Calculated properties

When an N atom (bonded to 2 C and Ta; N-C 1.44 Å, N-Ta 2.06 Å) of intact adsorbed Ta(NMe2)5 on bare, unpassivated (100) TiN (coverage 0.86 per nm²) is calculated with r2SCAN on r2SCAN+rVV10 geometries (remark: the hole is probably overscreened in this small cell; a charge-transfer final state, so the main line may lie higher), the Bader charge of N with the core hole (hole charge included) is -1.18 e and the ΔN$_{Bader}$ of the adsorbate (core-hole state minus ground state, overestimates charge transfer) is 0.83.
When an O atom (bonded to 4 In at 2.11 to 2.36 Å) in a-In$_{2}$O$_{3}$ (defect-free, quenched sample 2) is calculated with HSE06 on r2SCAN geometries (remark: such values missed their lab check; a learned potential made the glass), the ¹⁷O C_Q is 4.15 MHz.
We ran HSE06//r2SCAN+rVV10 on initially clean InP(110) with 2.0 adsorbed HBr molecules per nm² (1.47 nm² cell) (remark: r2SCAN+rVV10 missed its lab check on level shifts) and found that its valence band edge of the top half of the slab, referenced to the vacuum level is -6.37 eV and its conduction band minimum of the slab's upper half relative to vacuum is -4.50 eV.
We ran scalar-relativistic r2SCAN on the Pd–Lu pair (neutral atoms, isolated) (lowest electronic state found) and found that its highest occupied molecular orbital (HOMO) energy at r = 1.4 Å is -3.27 eV, its highest occupied molecular orbital (HOMO) energy at r = 1.5 Å is -3.29 eV, its highest occupied molecular orbital (HOMO) energy at r = 1.6 Å is -3.30 eV, its highest occupied molecular orbital (HOMO) energy at r = 1.8 Å is -3.36 eV, its highest occupied molecular orbital (HOMO) energy at r = 2 Å is -3.44 eV and its highest occupied molecular orbital (HOMO) energy at r = 2.2 Å is -3.52 eV.
When P migration by the interstitial mechanism in RuAl (Pm-3m) (under 1 bar of P2, as if the solution stayed dilute and no compound formed) is calculated with r2SCAN + harmonic transition-state theory (remark: not checked against measurements), the log10 P (permeability in atoms/m/s, T = 100 °C) is -12.5, the log10 P (permeability in atoms/m/s, T = 400 °C) is 0.8 and the log10 P (permeability in atoms/m/s, T = 800 °C) is 7.1.
We ran r2SCAN on an O atom (bonded to 3 In and 1 Ga; 3.09 Å from the defect) at an O vacancy holding one H (charge -1; as H on metal; the missing O was bonded to 3 In and 1 Ga; nearest metals Ga at 1.3 Å, In at 1.7 Å, In at 2.6 Å, In at 2.6 Å and In at 3.7 Å) in amorphous In-Ga oxide (In:Ga = 3:1) (remark: not checked against measurements; a learned potential made the glass; metals trap two of the electrons, and in HSE06 such forms are almost never as stable as charge +1; without the cell's charged background, about 0.2 eV higher per unit of positive charge; with the core hole its sign may differ) and found that its initial-state O 1s core-level binding energy shift relative to the O average in the defect-free film is 0.60 eV and its initial-state chemical shift of the O 1s XPS binding energy from the same atom's defect-free value is 0.06 eV.
We ran PBE0-D3(BJ)//ωB97X-D3(BJ) on the gas-phase ligand exchange Pt(CH3)2(CO)2 + AlCl3 → Pt(CH3)Cl(CO)2 + Al(CH3)Cl2 (remark: not checked against measurements; the saddle lies below the separated products) and found that its Δ‡H at 298 K (singlet PES, referenced to separated reactants) is 0.7 kJ mol⁻¹.
We ran ωB97M-V//ωB97X-D3(BJ) on gaseous Fe(dmbd)(CO)2⁺ (doublet, cation of: dicarbonyl(2,3-dimethylbutadiene)iron) (remark: a ground state's spin is unsure) and found that its change in electronic energy from doublet to quartet is 0.09 eV.